formula; space group; case; method; mean linear thermal expansion coefficient from 300 to 1600 K by molecular dynamics with a universal interatomic potential [10⁻⁶/K]
titanium vanadium carbide Ti5VC5; No. 12; temperature: 1600; PET-MAD, by classical dynamics; 7.6
Hf5CN4; No. 166; temperature: 1600; PET-MAD, by classical dynamics; 8.4
Sc5Te4; I4/m; temperature: 1600; PET-OMat, by classical dynamics; 19.6
TiGeSb; P4/nmm; temperature: 1600; PET-MAD, by classical dynamics; 16.5